{"formula": "antiparallel bilayer of WSi2N4 sliding from AbBcBbA BaAcAaB to AbBcBbA CbBaBbC stacking", "case": "stacking notation starts at the bottom, capitals mark anions", "xc": "r²SCAN+rVV10", "remark": "not checked against measurements", "interlayer binding energy (in AbBcBbA BaAcAaB stacking) [meV/Å²]": 29.88, "sliding barrier (out of AbBcBbA BaAcAaB stacking) [meV per unit cell]": 41.13, "sliding barrier per area (out of AbBcBbA BaAcAaB stacking) [meV/Å²]": 5.666, "sliding barrier (out of AbBcBbA CbBaBbC stacking) [meV per unit cell]": 0.70, "peak interlayer shear stress (out of AbBcBbA BaAcAaB stacking) [MPa]": 1192}